- orthorhombic Pt5PdZn2 (#55), Cu on the Zn site (Cu_Zn), 1-in-8 replacement: DFT-PBEsol density of states within about 0.4 eV of the Fermi level 0.800 states/eV per atom
- monoclinic Pt2AuAg8 (#12): DFT-r2SCAN density of states within about 0.4 eV of the Fermi level 0.306 states/eV per atom
- triclinic Sc6SbAs3S2 (#2), Y on the Sc site (Y_Sc) (next to 3 As, 2 S and 1 Sb), 1-in-18 replacement: DFT-PBEsol density of states within about 0.4 eV of the Fermi level 0.324 states/eV per atom
- orthorhombic Y2Pt (#62), Pd on the Pt site (Pd_Pt), 1-in-8 replacement: r²SCAN+SOC density of states within about 0.4 eV of the Fermi level 0.892 states/eV per atom
- Y2PtNiC (P4/mmm), neutral C vacancy, 30-atom cell: DFT-r2SCAN density of states within about 0.4 eV of the Fermi level 0.515 states/eV per atom
- hexagonal Ca5ZnPb3 (#193): r²SCAN+SOC density of states within about 0.4 eV of the Fermi level 0.537 states/eV per atom
- tetragonal ordered W0.5Mo0.5Ge0.5Si1.5 (#123), Fe on the W site (Fe_W) (next to 2 Ge and 8 Si), 1-in-8 replacement: r²SCAN+rVV10 density of states within about 0.4 eV of the Fermi level 0.127 states/eV per atom, spin polarisation near the Fermi level 12.15 %, net spin moment of the cell 1.993 μB, largest spin moment on one atom 2.039 μB
- Sr5Pb3F (Fmmm): HSE12s density of states within about 0.4 eV of the Fermi level 0.509 states/eV per atom
- Ca6Mg2N (Fm-3m), neutral Ca interstitial, 36-atom cell: DFT-HSE06 density of states within about 0.4 eV of the Fermi level 0.611 states/eV per atom
- cubic TaMn4Cd (#216): vdW-DF-cx density of states within about 0.4 eV of the Fermi level 1.217 states/eV per atom, spin polarisation near the Fermi level 30.88 %, largest spin moment on one atom 0.587 μB
- γ-TiCu, Li on the Cu site (Li_Cu), dopant: Li, 5%: DFT-PBEsol density of states within about 0.4 eV of the Fermi level 0.603 states/eV per atom
- TiCu2Al3 (Pm), neutral Cu vacancy (9-fold site), 24-atom cell: MS-B86bl density of states within about 0.4 eV of the Fermi level 0.445 states/eV per atom
- hexagonal molybdenum mononitride (#194), Lu on the Mo site (Lu_Mo) (site 1 of 2), 1-in-16 replacement: DFT-r2SCAN density of states within about 0.4 eV of the Fermi level 0.383 states/eV per atom
- cubic VIr3 (#221): SG4 density of states within about 0.4 eV of the Fermi level 0.673 states/eV per atom
- NiSO (P4/nmm): DFT-HSE06 density of states within about 0.4 eV of the Fermi level 0.269 states/eV per atom
- rhombohedral NaTmS2 (#166), Zr on the Tm site (Zr_Tm), dopant: Zr, 25%: DFT-HSE06 density of states within about 0.4 eV of the Fermi level 0.267 states/eV per atom, spin polarisation near the Fermi level -86.57 %, net spin moment of the cell 5.003 μB, largest spin moment on one atom 1.937 μB
- monoclinic ordered Sn0.6Ge0.4 (#5), neutral missing Ge atom (V_Ge) (site 2 of 4), 30 atoms per supercell: DFT-HSE06 density of states within about 0.4 eV of the Fermi level 0.201 states/eV per atom
- monoclinic Y6C3Se2 (#12), neutral missing Se atom (V_Se), 33 atoms per supercell: DFT-HSE06 density of states within about 0.4 eV of the Fermi level 0.357 states/eV per atom
- Ba3Mg2Zn (P4/mmm), neutral Zn interstitial, 24-atom cell: DFT-PBEsol density of states within about 0.4 eV of the Fermi level 0.869 states/eV per atom
- tetragonal Mg4RhCu3 (#123), neutral H interstitial (H_i), 32 atoms per supercell: r²SCAN+SOC density of states within about 0.4 eV of the Fermi level 0.363 states/eV per atom
- trigonal Ga3Al3P5Sb (#156): DFT-PBEsol density of states within about 0.4 eV of the Fermi level 0.089 states/eV per atom
- trigonal Sc6PdSi2 (#157), neutral missing Sc atom (V_Sc) (11-fold site), 27 atoms per supercell: N12 density of states within about 0.4 eV of the Fermi level 1.213 states/eV per atom
- tetragonal TiNbAl2 (#119), Ge on the Al site (Ge_Al) (site 1 of 2), 1-in-18 replacement: DFT-r2SCAN density of states within about 0.4 eV of the Fermi level 0.614 states/eV per atom
- rhombohedral CrSnO2 (#166), neutral missing O atom (V_O), 28 atoms per supercell: DFT-r2SCAN density of states within about 0.4 eV of the Fermi level 0.143 states/eV per atom, spin polarisation near the Fermi level 4.28 %, net spin moment of the cell 20.57 μB, largest spin moment on one atom 2.608 μB
- trigonal Ti6MnP2 (#157), vanadium on the Ti site (12-fold site), 1-in-18 replacement: DFT-HSE06 (remark: doubtful: the cells may differ in a second way, such as a distortion that only some of them made, so their differences needn't come from the stated change) density of states within about 0.4 eV of the Fermi level 0.620 states/eV per atom
- trigonal SnZrNb2S8 (#156), Al on the Sn site (Al_Sn), 1-in-4 replacement: HSE06+D3(BJ) density of states within about 0.4 eV of the Fermi level 0.344 states/eV per atom
- tetragonal MoGeO4 (#109), neutral Ge on the Mo site (Ge_Mo), 24 atoms per supercell: DFT-HSE06 density of states within about 0.4 eV of the Fermi level 0.006 states/eV per atom, net spin moment of the cell 6 μB, largest spin moment on one atom 1.308 μB
- K3ScTa2O9 (P-3m1): DFT-PBEsol density of states within about 0.4 eV of the Fermi level 0.572 states/eV per atom
- Pd2AgZn (Fm-3m), neutral Zn vacancy, 32-atom cell: DFT-PBEsol density of states within about 0.4 eV of the Fermi level 0.235 states/eV per atom
- monoclinic Nb2WS5Se (#8), neutral missing Nb atom (V_Nb), 36 atoms per supercell: HSE06+D3(BJ) density of states within about 0.4 eV of the Fermi level 0.391 states/eV per atom
- monoclinic MgZr3Pt2PdIn2 (#8), neutral In on the Zr site (In_Zr) (13-fold site), 27 atoms per supercell: DFT-PBEsol density of states within about 0.4 eV of the Fermi level 0.533 states/eV per atom
- tetragonal CaPd2Au4 (#139), Cd on the Pd site (Cd_Pd), 1-in-8 replacement: DFT-PBEsol density of states within about 0.4 eV of the Fermi level 0.323 states/eV per atom